Computed values

When the reaction Ir(Me-amd)* + H* → Ir* + HMe-amd* on Al/Ir-terminated IrAl(110) (HMe-amd: N,N'-dimethylacetamidine, Me-amd: N,N'-dimethylacetamidinate) is calculated with rev-vdW-DF2 (remark: this method puts whole depositions too far uphill), the reaction energy (each species adsorbed separately) is 0.60 eV.
When the reaction of adsorbed WCl6 with adsorbed SiH3 to form adsorbed WCl5 and SiH3Cl on W(110) is calculated with optB88-vdW//rev-vdW-DF2 (remark: this method puts whole depositions too far uphill), the reaction energy (each species adsorbed separately) is -2.92 eV.
We ran optB88-vdW//rev-vdW-DF2 on the reaction SiH2(CH3)2* → SiH2CH3* + CH3* on Co(0001) (remark: not checked against measurements) and found that its reaction energy (each species adsorbed separately) is -1.19 eV.
We ran rev-vdW-DF2 on Zn(C2H5)F(a) → Zn(C2H5)(a) + F(a) on the Mo(110) facet (remark: this method puts whole depositions too far uphill) and found that its reaction energy (each species adsorbed separately) is -0.42 eV.